HSE06 hybrid DFT gives KNaI2Cl4 (P-1) (remark: doubtful: it includes the strain energy of another functional's geometry) a ΔE_mix vs. C2/c KICl₂ and C2/c NaICl₂ of 2.879 meV per atom.